Computed values

r2SCAN meta-GGA gives amorphous AlY (atomic ratio Al:Y = 90:10) (remark: a learned potential made the glass; some cells are partly ordered) a mass density (ρ) of 3.05 g/cm^3.
r2SCAN+rVV10 predicts that amorphous Sn50Ga21Al15Zn14 oxide (remark: a learned potential made the glass) has a mass density (ρ) of 5.838 g/cm^3, a Young's modulus of elasticity of 135.180 GPa, an average cation coordination number of 5.239, an average bond length d_avg of 1.993 angstrom and a ΔE_form of -1.980 eV per atom.
r2SCAN+rVV10 gives amorphous In40Al39Sn21 oxide (remark: a learned potential made the glass) a mass density (ρ) of 5.572 g/cm^3, a Young's modulus of elasticity of 124.832 GPa, an average cation coordination number of 5.268, an average bond length d_avg of 2.021 angstrom and a ΔE_form of -2.319 eV per atom.
r2SCAN+rVV10 gives amorphous Ge40Zn37B23 oxide (remark: a learned potential made the glass) a mass density (ρ) of 4.269 g/cm^3, a Young's modulus of elasticity of 70.515 GPa, an average cation coordination number of 4.075, an average bond length d_avg of 1.791 angstrom and a ΔE_form of -1.862 eV per atom.
r2SCAN+rVV10 gives amorphous Al-Si-O-N (cation ratio Al:Si = 60:40, N/(N+O) = 0.27) (remark: a learned potential made the glass) a mass density (ρ) of 2.94 g/cm^3.
r2SCAN+rVV10 gives amorphous ZnInWOx (Zn:In:W = 50:31:19) (remark: a learned potential made the glass) a mass density (ρ) of 6.37 g/cm^3.
r2SCAN+rVV10 gives amorphous AlPNaOx (Al:P:Na = 53:26:21) (remark: a learned potential made the glass) a mass density (ρ) of 2.661 g/cm^3, a Young's modulus of elasticity of 73.225 GPa, an average cation coordination number of 4.539, an average bond length d_avg of 1.902 angstrom and a ΔE_form of -2.868 eV per atom.
r2SCAN+rVV10 gives amorphous Hf89Si6Ta5 oxide (remark: a learned potential made the glass) a mass density (ρ) of 8.989 g/cm^3, a Young's modulus of elasticity of 138.306 GPa, an average cation coordination number of 6.131, an average bond length d_avg of 2.077 angstrom and a ΔE_form of -3.632 eV per atom.
a learned potential predicts that amorphous Si-Al-Y-O-N (cation ratio Si:Al:Y = 44:30:26, N/(N+O) = 0.23) has a mass density (ρ) of 3.477 g/cm^3, an atomic density of 78.832 atoms/nm³ and an average cation coordination number of 4.736.
r2SCAN+rVV10 gives amorphous Zr58Hf42 oxide (remark: a learned potential made the glass) a mass density (ρ) of 7.185 g/cm^3, a Young's modulus of elasticity of 140.994 GPa, an average cation coordination number of 6.550, an average bond length d_avg of 2.129 angstrom and a ΔE_form of -3.685 eV per atom.
r2SCAN+rVV10 gives amorphous TaNbZrHfOx (Ta:Nb:Zr:Hf = 54:21:15:10) (remark: a learned potential made the glass) a mass density (ρ) of 6.83 g/cm^3.
r2SCAN meta-GGA predicts that amorphous Fe68Co22B10 (remark: a learned potential made the glass) has a mass density (ρ) of 7.733 g/cm^3, a CN_avg of 12.475, an average bond length d_avg of 2.520 angstrom and a ΔE_form of 0.060 eV per atom.
r2SCAN+rVV10 predicts that amorphous Hf48Zr31Ta11Al10 oxide (remark: a learned potential made the glass) has a mass density (ρ) of 7.538 g/cm^3, a Young's modulus of elasticity of 130.450 GPa, an average cation coordination number of 6.160, an average bond length d_avg of 2.078 angstrom and a ΔE_form of -3.567 eV per atom.
r2SCAN+rVV10 gives amorphous Zn-Sn-O (cation ratio Zn:Sn = 58:42) (remark: a learned potential made the glass) a mass density (ρ) of 6.22 g/cm^3.
r2SCAN+rVV10 predicts that amorphous hafnium silicon oxide (Hf₀.₇Si₀.₃O₂) (remark: a learned potential made the glass) has a mass density (ρ) of 7.18 g/cm^3.
a learned potential predicts that amorphous SiAlYOx (Si:Al:Y = 46:41:13) has a mass density (ρ) of 2.832 g/cm^3, an atomic density of 73.664 atoms/nm³ and an average cation coordination number of 4.428.